* a single Bi adatom at an A step (with a square microfacet) of Re(0001): r2SCAN+rVV10 (remark: this method missed its lab check on barriers) E$_a$ for hopping on the upper terrace 0.048 eV, activation energy for adatom hopping along the foot of the step 0.768 eV, hopping barrier for interlayer transport down the step, measured from the upper-edge site 0.295 eV, Ehrlich–Schwöbel barrier via hopping (saddle-point energy at the step minus that on the terrace) 0.322 eV
* lone Al adatom at a square-microfaceted A step on Mg(0001): RPBE (remark: the same calculation in r2SCAN+rVV10 missed its lab check on barriers; the adatom is metastable, as it's lower once it enters or rearranges the surface) E$_a$ for hopping on the upper terrace 0.070 eV, activation energy for adatom hopping along the foot of the step 0.462 eV, hopping barrier for interlayer transport down the step, measured from the upper-edge site 0.324 eV, Ehrlich–Schwöbel barrier via hopping (saddle-point energy at the step minus that on the terrace) 0.254 eV, descent saddle-point energy for the exchange mechanism, relative to the upper-edge adsorption site 0.091 eV, ES barrier for descent by exchange, E$_{saddle}$(step) − E$_{saddle}$(terrace) 0.022 eV
* single Pd adatom at a densely packed step edge of Ni(100): RPBE (remark: the same calculation in r2SCAN+rVV10 missed its lab check on barriers) E$_a$ for hopping on the upper terrace 0.640 eV, activation energy for adatom hopping along the foot of the step 0.299 eV, hopping barrier for interlayer transport down the step, measured from the upper-edge site 0.948 eV, Ehrlich–Schwöbel barrier via hopping (saddle-point energy at the step minus that on the terrace) 0.279 eV, descent saddle-point energy for the exchange mechanism, relative to the upper-edge adsorption site 0.911 eV, ES barrier for descent by exchange, E$_{saddle}$(step) − E$_{saddle}$(terrace) 0.241 eV
* lone Ta adatom at a square-microfaceted A step on Hf(0001): PBEsol (remark: the same calculation in r2SCAN+rVV10 missed its lab check on barriers; functionals disagree on its spin) E$_a$ for hopping on the upper terrace 0.150 eV, activation energy for adatom hopping along the foot of the step 0.849 eV, hopping barrier for interlayer transport down the step, measured from the upper-edge site 1.959 eV, Ehrlich–Schwöbel barrier via hopping (saddle-point energy at the step minus that on the terrace) 1.765 eV, descent saddle-point energy for the exchange mechanism, relative to the upper-edge adsorption site 0.275 eV, ES barrier for descent by exchange, E$_{saddle}$(step) − E$_{saddle}$(terrace) 0.081 eV
* lone In adatom at a square-microfaceted A step on Al(111): r2SCAN+rVV10 (remark: this method missed its lab check on barriers) E$_a$ for hopping on the upper terrace 0.019 eV, activation energy for adatom hopping along the foot of the step 0.224 eV, hopping barrier for interlayer transport down the step, measured from the upper-edge site 0.205 eV, Ehrlich–Schwöbel barrier via hopping (saddle-point energy at the step minus that on the terrace) 0.177 eV, descent saddle-point energy for the exchange mechanism, relative to the upper-edge adsorption site 0.198 eV, ES barrier for descent by exchange, E$_{saddle}$(step) − E$_{saddle}$(terrace) 0.171 eV